DFT results

formula	symmetry	case	functional	remark	formation energy [eV per atom]	experimental value
monoclinic ordered YCo2Si0.5Ge0.5	C2/m	2 + 2 superlattice	DFT (r2SCAN)	doubtful	-0.5	-
SnPtSSe3	Cm	-	MACE-MPA-0+D3(BJ) (machine-learned potential)	-	-0.4	-
monoclinic ordered HfSnS3.5Te0.5	Cm	-	rev-vdW-DF2	-	-1.0	-
InHSe	P-1	-	r2SCAN+D3(BJ)	-	-0.4	-
ZrTiPt2Si4	C2/m	2 + 2 superlattice	vdW-DF2	doubtful: it includes the strain energy of another functional's geometry	-0.4	-
tetragonal AlMgZn2Y4	P4/mmm	2 + 2 superlattice	mBEEF	doubtful: it includes the strain energy of another functional's geometry	-0.4	-
tetragonal ordered Ta0.5Nb0.5Co3	P4/mmm	2 + 2 superlattice	DFT-PBEsol	-	-0.2	-
tetragonal BiAl6SbTe4	P4/mmm	1 + 1 superlattice	DFT (r2SCAN)	-	-0.1	-
triclinic MgAgCaSr	P-1	2 + 2 superlattice	vdW-DF-cx	-	-0.2	-
tetragonal TaSi2	I4/mmm	-	BLYP	doubtful: it includes the strain energy of another functional's geometry	0.0	TaSi2 (hexagonal, P6222): formation enthalpy = -119.3 kJ/mol, or -0.4122 eV/atom
rhombohedral IrCoVSi3	R3m	2 + 2 superlattice	DFT-PBEsol	-	-0.5	-
triclinic ordered Rb0.5K0.5HSO3	P-1	2 + 2 superlattice	MACE-MPA-0+D3(BJ) (machine-learned potential)	-	-1.7	-